Simulation summary

amorphous In-Ga-Zn oxide (In:Ga:Zn = 3:1:1), metal with a share of the trapped electrons at an O vacancy holding one H (charge -1; with two electrons trapped on metals) by DFT-r2SCAN (remark: such values missed their lab check; a learned potential made the glass; most sites may ionize in a larger cell; some sites include a lasting rearrangement of the glass; most sites are probably less stable than at charge +1) => zinc-67 quadrupolar coupling magnitude C_Q averaged across 5 sites where the atom is zinc 23.4 MHz, ⁶⁷Zn NMR quadrupolar coupling magnitude abs(C_Q), lowest of 5 Zn sites 11.4 MHz, greatest magnitude of C_Q = e²qQ/h for ⁶⁷Zn among 5 sites where the species is Zn 37.0 MHz, site-to-site variation in the absolute ⁶⁷Zn quadrupole coupling constant C_Q (1σ, 5 zinc sites) 12.1 MHz
amorphous SiO2 with 4.1 F per nm², etch step (*O)SiF3 + HF(g) + H2O(g) → *OH + H2O(g) + SiF4(g) (HF breaking the last Si-O back bond, with H2O as the proton's relay; once the site has reacted with 2 HF), at the Si that starts bonded to F at 1.56, F at 1.57, F at 1.57 and O at 1.60 Å, whose 1.60 Å bond breaks, 1.45 nm² cell by HSE06-D3(BJ)//r2SCAN+rVV10 (remark: one edge is a state of the slab's back; one patch of a glass that a learned potential made; one site of one small amorphous model; the surface is metastable, as it has a lower form) => computed initial thin-slab band gap including surface states 7.71 eV, slab HOMO energy vs. vacuum before the reaction step -9.67 eV, E_LUMO − E_vac of the slab before reaction -1.96 eV, computed band gap E_g of the thin slab after reaction (surface states included, any gas-phase product removed) 7.56 eV, highest occupied energy level of the slab relative to vacuum after the reaction step and removal of any gaseous product -9.72 eV, E_LUMO − E_vac of the slab (after the step, any gaseous product desorbed) -2.16 eV
adsorbate-free Rh(111), C atom (in C5H5; bonded to H and 2 C, and to Rh of the surface; one of 5 alike) of reacted RuCp2 (split into C5H5Ru (on Rh) and C5H5 (on Rh)), adsorbate coverage of 1.01 per nm² by r2SCAN+rVV10 (remark: other products may be lower) => interatomic distance between bonded C and H atoms 1.08 Å, lower end of the C–C bond-length range 1.43 Å, longest C–C bond length 1.47 Å, d(C–Rh_surf) 2.16 Å, height h above the top non-H atom of the adsorbate-free slab 2.2 Å
As-doped wurtzite Al₀.₇₅Sc₀.₂₅N (2.08% anion substitution), zero stress, one Al₃₆Sc₁₂N₄₇As SQS supercell, best unconstrained minimum-energy path found for switching 48 f.u. by r2SCAN+rVV10 (remark: not checked against measurements) => barrier height for polarization switching 67.9 meV per formula unit
amorphous HfO₂ film on amorphous In₂O₃, O atom (bonded to 4 In at 2.09 to 2.30 Å; 3.8 Å from the defect's centre; 4.8 Å into the amorphous In2O3 from the interface) at an O vacancy (charge +2; 2.6 Å into the amorphous In2O3 from the interface) in a stack by HSE06 ΔSCF (remark: atoms' shifts narrowly missed their lab check; one small model of the interface; includes a wider rearrangement of the stack) => oxygen 1s binding energy minus its average over the interior of the amorphous In₂O₃ lacking the defect 0.99 eV
zinc-blende GaAs (F-43m), defect pair of silicon replacing gallium and arsenic on the gallium site, charge +1, Cs symmetry, local vibrational mode: the 3rd highest of 3 by DFT-r2SCAN (remark: the cell may be too small) => harmonic vibrational wavenumber 368 1/cm, harmonic wavenumber for a supercell of 64 lattice sites with single-k-point sampling 363 1/cm, harmonic wavenumber for ²⁸Si → ³⁰Si isotopic substitution at the Si atom of the defect 358 1/cm
gas-phase proton-transfer reaction Zr(OH)₂F₂ + H₂O → Zr(OH)₃F + HF by collision-limit rate theory on ωB97M-V//ωB97X-D3(BJ) (remark: this method missed its lab check on rates; no saddle was found, and the real rate may be far lower) => upper limit to log10 of the reaction efficiency k/k_coll at 100 °C (high-pressure limit) -7.0, upper limit to log10 of the reaction efficiency k/k_coll at 200 °C (high-pressure limit) -5.5, upper limit to log10 of the reaction efficiency k/k_coll at 300 °C (high-pressure limit) -4.5, upper limit to log10 of the reaction efficiency k/k_coll at 400 °C (high-pressure limit) -3.8
HfO₂ (Pca2₁), defect pair of an oxygen self-interstitial and an oxygen self-interstitial, spin-1/2 center with charge -1 and roughly C1 symmetry by DFT-HSE06 (remark: this charge is never the stable one; the electron may be partly the host's own) => N↑ − N↓ summed over all Hf atoms -0.01 electrons, N↑ − N↓ summed over all O atoms 1.01 electrons
gas-phase protolysis Pt(CH3)3Cp + N2H4 → Pt(NH2NH)(CH3)2Cp + CH4 by ωB97X-D3(BJ) => ΔS‡(298 K, 1 bar) relative to separated reactants on the singlet surface -180.9 J/(mol K), change in zero-point energy on going from the free reactants to the singlet transition state -10.8 kJ mol⁻¹
SiO₂ on polar Al₀.₂₅Ga₀.₇₅N surfaces, Ga atom (bonded to 4 N at 1.95 to 1.97 Å; 3.5 Å from the defect's centre; 3.9 Å into the Al0.25Ga0.75N from the interface at the N face (000-1) of Al0.25Ga0.75N) at interstitial H (charge +1; 5.1 Å into the Al0.25Ga0.75N from the interface at the N face (000-1) of Al0.25Ga0.75N) in a stack by DFT-HSE06 (remark: one small model of the interface) => ground-state IAO charge of Ga 0.85 e
beta-Si₃N₄, defect pair of a hydrogen interstitial and germanium replacing silicon, net spin moment: 0 μB for charge +1, 1 μB for charge 0 by HSE06 + one-dimensional multiphonon theory (remark: it has rearranged away from the named sites; one charge is never the lowest (negative U); one vibration describes it poorly; from an extrapolated curve; other routes probably dominate; such values missed their lab check badly, and real capture can be far faster) => direct multiphonon electron capture cross-section at room temperature, charge state +1 5e-23 cm², direct multiphonon electron capture cross-section at 450 K, charge state +1 9.9e-20 cm², direct multiphonon rate coefficient for electron capture at room temperature into the defect with initial charge q = +1 6.9e-16 cm³/s, thermal activation energy of σ_n near 300 K, electron capture at q = +1 0.59 eV
Y,V-codoped polar orthorhombic ZrO₂ (Pca2₁) with 6.25% Y and 6.25% V on the cation sites, zero stress, single Zr₂₈Y₂V₂O₆₄ SQS cell, homogeneous polarization switching with polar and spacer layers interchanged by HSE06 on r2SCAN+rVV10 geometries => computed VBM–CBM gap (at the transition state) 3.50 eV
Mo (Im-3m), substitutional Cl-Cl pair on Mo sites, 108-site cell, d = 2.78 Å (sites 2.73 Å apart), no host neighbours in common by DFT-r2SCAN => change in relaxation volume upon pair formation 2.7 Å^3, maximum displacement d_max of the host atoms 0.11 Å, Cl QTAIM charge (lower of 2 unique values) -0.80 e, Bader charge on Cl (higher of 2 distinct values) -0.75 e, minimum Cl-Mo distance 2.42 Å, Cl displacement from the ideal lattice site (smaller of 2 distinct values) 0.61 Å
gaseous Ga(NH2)(NHtBu)2, name: amidobis(tert-butylamido)gallium by binary-encounter-Bethe (BEB) theory on Hartree-Fock orbitals with an ωB97M-V threshold (remark: this method missed its lab check) => maximum total electron-impact ionization cross section 30.5 Å²
bare Ta(110), ordered monolayer of the amine C10H6F17N (R-NH2 → RNH2*, R = 1H,1H,2H,2H-perfluorodecyl), 3.26 molecules per nm², 1 per cell by optB88-vdW on rev-vdW-DF2 geometries (remark: this kind of calculation missed its lab check; such changes were mostly too negative; noisy by about 0.05 eV) => coating-induced work function change -1.25 eV
the gas-phase oxidative addition WCp2 + PH3 → WH(PH2)Cp2 by transition-state theory with Eckart tunneling on PW6B95-D3(BJ)//ωB97X-D3(BJ) (remark: the same calculation in ωB97M-V missed its lab check on rates; needs a change of spin, so may be far slower; may be far slower at low pressure; a path in another spin may be far faster; strong spin-orbit coupling is left out) => log10(k_∞/cm³ molecule⁻¹ s⁻¹) at 100 °C on the triplet surface -26.0, log10(k_∞/cm³ molecule⁻¹ s⁻¹) at 200 °C on the triplet surface -23.2, log10(k_∞/cm³ molecule⁻¹ s⁻¹) at 300 °C on the triplet surface -21.3, log10(k_∞/cm³ molecule⁻¹ s⁻¹) at 400 °C on the triplet surface -19.9